Simulation summary

* NbBe3 intermetallic [R-3m, rhombohedral], face: (0 0 1): r²SCAN {001} Wulff area fraction 12 %
* lanthanum bismuth oxide (La4Bi2O) [P4/nmm, tetragonal]: r2SCAN+rVV10 {001} Wulff area fraction 29.8 %